An In atom (neighbours O at 2.05, 2.16, 2.18, 2.27 and 2.32 Å; H at 2.02 Å; nearest metal Ga at 3.06 Å; 2.02 Å from the defect) at interstitial H (charge 0; as H on metal; nearest metals In at 2.0 Å, Ga at 2.1 Å, Ga at 2.7 Å, Ga at 2.7 Å and In at 2.8 Å) in a-InGaZnO<sub>4</sub> cooled at a rate of 3 × 10¹² K/s was studied in LAK on r²SCAN geometries (remark: a learned potential made the glass; the structure isn't a minimum in HSE06; this form is never the stable one in HSE06), where its net s spin on the atom (in its PAW sphere) equals -0.007 electrons, its net p spin on the atom (in its PAW sphere) equals 0.002 electrons and its net d spin on the atom (in its PAW sphere) equals 0.017 electrons.